DFT results

Q: What does DFT (PBE) give for SnS2 (Fd-3m)?
A: The electron effective mass is 0.41 m_e.

Task: estimate the r2SCAN meta-GGA result for KO3Br (R3m, no. 160) (shear strain of +4.5% between the [0001] and [11-20] directions).
Answer: electron effective mass 0.73 m_e

Task: estimate the DFT (PBE) result for Pb2SSe (Fd-3m, no. 227).
Answer: electron effective mass 0.14 m_e

Task: estimate the DFT (PBEsol) result for Zn2PI (R3m).
Answer: electron effective mass 0.16 m_e

Task: estimate the DFT (PBE) result for InAl2N3 (Cmc21, no. 36).
Answer: electron effective mass 0.25 m_e

Task: estimate the r2SCAN meta-GGA result for Na2Zn2O3 (P43212, no. 96) ((100) in-plane biaxial strain of +2%, no out-of-plane cell relaxation).
Answer: electron effective mass 0.28 m_e

Task: estimate the r2SCAN+D3(BJ) result for MgZnNBr (R3m, no. 160) (at a pressure of 0.5 GPa).
Answer: electron effective mass 0.19 m_e

Q: What does DFT (PBEsol) give for tetragonal zirconium oxysulfide (uniaxially strained by +2% along [110])?
A: The electron effective mass is 0.41 m_e.

Q: What does r2SCAN meta-GGA give for Cd3SSe2 (R3, no. 146) (+1% isotropic strain within the (0001) plane)?
A: The electron effective mass is 0.11 m_e.

Q: What does DFT (PBE) give for alpha-PbO2-type germanium dioxide?
A: The electron effective mass is 0.19 m_e.

Q: What does r2SCAN meta-GGA give for W2Mo2S7Se (P3m1, no. 156)?
A: The electron effective mass is 0.69 m_e.

Q: What does DFT (PBE) give for a 2D sheet of InSbSe3 (lattice parameters set to BiSbSe3 values)?
A: The electron effective mass is 0.15 m_e.

Task: estimate the DFT (PBE) result for Rb6BiAs (P4/mmm) (at 4.5 GPa).
Answer: electron effective mass 0.13 m_e

Q: What does DFT-LDA give for Sn2GeSiO8 (Pm, no. 6) (-1.5% isotropic strain within the (001) plane)?
A: The electron effective mass is 0.26 m_e.

Task: estimate the GLLB-SC result for a sheet of WMoS4 (+1.5% biaxial strain in its plane).
Answer: electron effective mass 0.35 m_e

Task: estimate the DFT (PBEsol) result for Mg3FeSi2O8 (Pmc21, no. 26) (uniaxially strained by +2.25% along [010]) (remark: doubtful: the gap is so narrow that the bands may be inverted).
Answer: electron effective mass 3.48 m_e

Task: estimate the PBE+U result for W3MoO12 (Amm2, no. 38) (remark: doubtful).
Answer: electron effective mass 0.25 m_e

Q: What does GFN1-xTB (tight binding) give for rock-salt silver chloride (Fm-3m, no. 225)?
A: The electron effective mass is 0.74 m_e.
When it is measured, the electron mass is 0.431 m_e (polaron mass, cyclotron resonance).

Q: What does DFT (PBE) give for Ti2N2O (Cmc21, no. 36) (uniaxially strained by +1.5% along [100]) (remark: doubtful: the k-points may have missed a band edge, or a crossing of bands)?
A: The electron effective mass is 0.99 m_e.

Task: estimate the GLLB-SC result for cubic RbPbBr3 (Pm-3m).
Answer: electron effective mass 0.25 m_e

Task: estimate the GLLB-SC result for CdZnTe2 (R3m, no. 160) (-2% isotropic strain within the (0001) plane).
Answer: electron effective mass 0.08 m_e

Task: estimate the LDA (VWN) result for AlBN2 (P-4m2, no. 115).
Answer: electron effective mass 0.43 m_e

Task: estimate the r2SCAN meta-GGA result for AgBF4 (Cmcm) (on the lattice of NaBF4).
Answer: electron effective mass 0.61 m_e

Task: estimate the DFT-LDA result for ScInN2 (C2/m, no. 12).
Answer: electron effective mass 0.42 m_e

Task: estimate the DFT (PBE) result for ScGe2SbTe5 (P3m1, no. 156) (+0.75% isotropic strain within the (0001) plane).
Answer: electron effective mass 0.59 m_e

Task: estimate the DFT (PBE) result for TiSi2O6 (C222, no. 21) (remark: doubtful).
Answer: electron effective mass 3.27 m_e

Task: estimate the r2SCAN meta-GGA result for TaVO5 (P21/m) (+3% biaxial strain in the (010) plane, other dimensions held) (remark: doubtful).
Answer: electron effective mass 4.05 m_e

Q: What does DFT-LDA give for a 2D sheet of PbSnO2?
A: The electron effective mass is 0.63 m_e.

Q: What does DFT (PBE) give for HfWO5 (I4mm, no. 107)?
A: The electron effective mass is 0.46 m_e.

Q: What does DFT (PBEsol) give for Na2La2Si3O10 (I4/mmm, no. 139)?
A: The electron effective mass is 0.43 m_e.

Task: estimate the DFT-LDA result for La2YAlO6 (C2/m) (on the lattice of La2ScAlO6).
Answer: electron effective mass 1.02 m_e

Q: What does PBE+D3(BJ) give for In4SeS3 (P3m1, no. 156)?
A: The electron effective mass is 0.12 m_e.